Simulation summary

Ce3In (Pm-3m, No. 221), (110) biaxial strain, ε = +1.5% by WC -> near-Fermi-level density of states (DOS, window half-width ≈ 0.2 eV) 3.301 states/eV per atom, mean magnitude of the group velocity on the Fermi surface 1.208 10⁵ m/s, spin polarisation near the Fermi level 35.57 %, largest atomic spin magnetic moment 0.613 μ_B
δ-titanium nitride by DFT-LDA -> near-Fermi-level density of states (DOS, window half-width ≈ 0.2 eV) 0.406 states/eV per atom, mean magnitude of the group velocity on the Fermi surface 7.269 10⁵ m/s
Ge2NiZr (Pmn2_1, No. 31), (010) biaxial strain, ε = +1% by GGA-PBEsol -> near-Fermi-level density of states (DOS, window half-width ≈ 0.2 eV) 0.401 states/eV per atom, E(ε) − E(0) 1.961 meV/atom, average in-plane stress (tensile positive) 2.061 GPa
AsGaInN (P3m1, No. 156) by rSCAN -> near-Fermi-level density of states (DOS, window half-width ≈ 0.2 eV) 0.088 states/eV per atom
FeLaZn2 (P4/mmm, No. 123) by GGA-PBE (remark: not the ground state; doubtful) -> near-Fermi-level density of states (DOS, window half-width ≈ 0.2 eV) 1.138 states/eV per atom
LaTiO2Se (P4/mmm) by PW91 -> near-Fermi-level density of states (DOS, window half-width ≈ 0.2 eV) 0.398 states/eV per atom
HgVZr (I4mm, No. 107) by GGA-PBE -> near-Fermi-level density of states (DOS, window half-width ≈ 0.2 eV) 1.061 states/eV per atom, mean magnitude of the group velocity on the Fermi surface 2.772 10⁵ m/s
ordered TiGa0.5Al0.5 (Cmmm, No. 65), (100) biaxial strain, ε = +1.5% by DFT-LDA -> near-Fermi-level density of states (DOS, window half-width ≈ 0.2 eV) 0.855 states/eV per atom, mean magnitude of the group velocity on the Fermi surface 3.145 10⁵ m/s
AgNiAsBr (R3m), at 3 GPa by r²SCAN -> near-Fermi-level density of states (DOS, window half-width ≈ 0.2 eV) 0.635 states/eV per atom, mean magnitude of the group velocity on the Fermi surface 3.336 10⁵ m/s
Zr3Mo3Si2 (R32), -1% biaxial strain in the (0001) plane by GGA-PBEsol -> near-Fermi-level density of states (DOS, window half-width ≈ 0.2 eV) 1.091 states/eV per atom, E(ε) − E(0) 3.157 meV/atom, average in-plane stress (tensile positive) -2.866 GPa
CuGaN2Rb (P-4m2, No. 115) by GGA-PBE -> near-Fermi-level density of states (DOS, window half-width ≈ 0.2 eV) 0.410 states/eV per atom, spin polarisation near the Fermi level 13.94 %, largest atomic spin magnetic moment 0.373 μ_B
dicopper antimonide (P4/nmm, No. 129), (001) biaxial strain, ε = -0.75% by DFT-LDA -> near-Fermi-level density of states (DOS, window half-width ≈ 0.2 eV) 0.278 states/eV per atom, E(ε) − E(0) 0.843 meV/atom, average in-plane stress (tensile positive) -1.224 GPa